## non-crystalline MgAl2O4, one Ne atom, at one cell's bottleneck, in a ring of 2 Al, 2 Mg and 4 O atoms, centred 1.86 Å from the nearest atom of the undisturbed glass, closest contact Ne to Al 2.13 Å
transition-state theory on r2SCAN+rVV10 results
remark: not checked against measurements; a learned potential made the glass; uncertain by an order of magnitude or more; a real film may be far more permeable
log10(P in mol/m/s/Pa) for the given cell, dilute-gas regime, 25 °C: -53.2
log10(P in mol/m/s/Pa) for the given cell, dilute-gas regime, 200 °C: -38.8
log10(P in mol/m/s/Pa) for the given cell, dilute-gas regime, 400 °C: -31.5

## InAl3As4 in P-43m, Si on Al's site, an ordered alloy, with the pure elements as reservoirs
rev-vdW-DF2 with HSE06 band edges results
remark: not checked against measurements
defect formation energy with E_F halfway between the VBM and CBM: 1.35 eV
equilibrium charge state for a mid-gap Fermi level: 1 e

## gaseous GaH3(OH2), name: aquatrihydridogallium
binary-encounter-Bethe (BEB) theory on G0W0 levels//ωB97X-D3(BJ) results
remark: this method missed its lab check
peak total electron-impact ionisation cross-section: 7.05 Å²

## H2O_ad + O_ad → 2 OH_ad on the mixed Si–Ti termination of Ti5Si3(0001)
RPBE//rev-vdW-DF2 results
remark: the program warned about an electronic state; an adsorbed atom has sunk below the surface; the barrier may be too low, as DFT didn't follow the whole path
activation energy E_a (reference: reactants adsorbed separately): 0.63 eV

## hydroxylated m-ZrO2(001) with 7.5 bridging OH/nm², band of the O-H stretch of hydrogen-bonded OH bonded to two Zr (the higher in wavenumber of 2 such; one mode per cell) at the reacting site after the step O-H* + MoO2Cl2 → O-MoO2Cl* + HCl, 1.1 nm² surface cell
PBEsol results
remark: such values missed their lab check in r2SCAN+rVV10; the product may have lower forms
band position (harmonic approximation): 3150 cm^-1

## wurtzite AlN in P63mc, Y on Al's site next to interstitial N, charge +1, spin 1, about C1 symmetry, nucleus: Al with 4 N at 1.84 to 1.88 Å, 2.75 Å from the atom with the most spin
PBEsol on HSE06 geometries results
quadrupole coupling constant C_Q(²⁷Al): 12.4 MHz
spin-up minus spin-down electron count in the atom's Voronoi cell: 0.043 electrons

## amorphous HfO2/amorphous In3GaZn2O8 heterostructure, Zn atom (bonded to 3 O at 1.97 to 2.15 Å and 1 Ga at 2.48 Å; 1.6 Å from the defect's centre; 1.3 Å into the amorphous In3GaZn2O8 from the interface) at an O vacancy (charge 0; 0.5 Å into the amorphous In3GaZn2O8 from the interface) in a stack
r2SCAN ΔSCF on HSE06 geometries results
remark: atoms' shifts narrowly missed their lab check; one small model of the interface
Zn 2p core-level shift with respect to the mean binding energy in the interior of a-In3GaZn2O8 without the defect: 0.02 eV

## the aqueous cleavage of the In-N bond of In(OH)2(H2O)-NHIn(OH)2(H2O) (a cluster model of InN) by HF2⁻, 3 further explicit waters, etchant at 1 mol/L, an alternative to the lowest path found, a path on which the metal first binds the new group
LC-ωPBE-D3(BJ)/SMD//B3LYP-D4 results
remark: this method missed its lab check; the metal has fewer neighbors than in many solids, so may react far more easily than its film; the metal may hold too few waters; ωB97M-V's barriers on metals are below measured ones; forms with a further bridge, which can be much lower, were left out
activation free energy at 25 °C (largest rise from the reactants or any earlier minimum): 67.4 kJ mol⁻¹

## pristine β-Ga2O3(010), Cl atom (bonded to Hf, and to Ga of the surface) of intact adsorbed HfCl4, adsorbate coverage of 0.73 per nm²
HSE06 ΔSCF on r2SCAN+rVV10 geometries results
remark: its lab check passed, but had no case like this; the surface is metastable, as it has a lower form; at best metastable, as a reacted form is lower; a bond of the surface opens
BE(Cl 2p3/2) relative to E_vac of the surface prior to adsorption (single-line experimental calibration): 205.30 eV

## Sc substituting for one Si atom at a depth of 1.9 Å in Co/Si-terminated CoSi2(110)
rev-vdW-DF2 results
h_Sc above the clean-surface top atomic plane: -1.78 Å
off-site relaxation distance of scandium: 0.09 Å
closest scandium–cobalt contact distance: 2.40 Å
closest scandium–silicon contact distance: 2.71 Å
AIM atomic charge q_Sc: 1.33 e
maximum host-atom displacement Δr_max: 0.19 Å

## amorphous Ga-Zn oxide (Ga:Zn = 1:2), Zn atom (bonded to 5 O; 3.45 Å from the defect) at an O vacancy (charge +2; the missing O was bonded to 1 Ga and 2 Zn; nearest metals Zn at 1.8 Å, Ga at 1.9 Å, Zn at 2.2 Å, Ga at 3.1 Å and Zn at 3.4 Å)
r2SCAN results
remark: not checked against measurements; a learned potential made the glass; includes a lasting rearrangement of the glass; without the cell's charged background, about 0.2 eV higher per unit of positive charge; with the core hole its sign may differ
initial-state ΔBE(Zn 1s) vs. the Zn mean in the defect-free film: 0.07 eV
defect-induced initial-state shift in the Zn 1s binding energy of the same atom: 0.09 eV

## interstitial hydrogen near the interface between SiO2 and Ge(001), 7.2 Å into the Ge from interface 2, bonded to 2 Ge at charge +1 and to 1 Ge at charge -1, E_F at the Ge VBM, vs. H2 molecules
r2SCAN results
remark: one site in one model; not checked against measurements
ΔH_f (q = +1): 1.34 eV
ΔH_f (q = 0): 1.57 eV
ΔH_f (q = -1): 1.73 eV

## amorphous carbon-doped silicon oxide (SiCOH) with a methyl/Si molar ratio of one third (represented by Si30C10O55H30), reaction Si-O + H2S → Si-SH + H-O of one molecule with one Si-O bond, one typical site, d(Si–O) = 1.6 Å, ∠Si–O–Si = 145°, attacked Si coordination 4 O, leaving O coordination 2 Si, molecule not yet present
r2SCAN+rVV10 results
remark: the glass is a bond-switching model
Bader effective charge of the Si being attacked: 3.27 e
Bader charge on the leaving O atom: -1.63 e

## amorphous In-Ga-Zn-O (In:Ga:Zn = 10:1:1), O atom (neighbours In at 2.10 Å (which has 4 O), In at 2.11 Å (6 O), In at 2.12 Å (5 O), Zn at 2.49 Å (5 O); 3.54 Å from the defect) at an O vacancy holding one H (charge 0; as H on metal; the missing O was bonded to 2 In and 1 Ga; nearest metals In at 2.1 Å, Ga at 2.2 Å, In at 2.4 Å, Zn at 3.8 Å and In at 3.9 Å)
HSE06 on r2SCAN geometries results
remark: not checked against measurements; a learned potential made the glass; it may ionize in a larger cell; this form is never the stable one in HSE06
Fermi contact coupling A_iso of ¹⁷O: -48.6 MHz
principal ¹⁷O hyperfine coupling constant of smallest magnitude: -36.0 MHz
intermediate-magnitude principal value of the ¹⁷O hyperfine tensor: -36.4 MHz
principal value of A(¹⁷O) with the largest magnitude: -73.3 MHz

## ScF2(H2O)-NHSc(OH)2(H2O) cluster model of ScN in the second intermediate state of scandium–nitrogen bond scission by HF2⁻ in water, 3 further explicit waters, etchant at 1 mol/L, a path on which the metal first binds the new group; at this point: with the bond whole and a new group other than water on the metal
B3LYP-D4/C-PCM results
Sc–N_LG distance (LG: leaving group): 2.207 Å

## Si on Hf's site near the interface of HfO2 on Si(001), 3.5 Å into the amorphous HfO2 from interface 1, the upper (001) face of Si against HfO2, at a site bonded to 8 O, Fermi level at the VBM of Si, against Si and hcp Hf
HISS results
remark: one site in one model; not converged with the cell's size; a hybrid's energy for a metal is a doubtful reference; not checked against measurements
ΔH_f (q = 0): 2.90 eV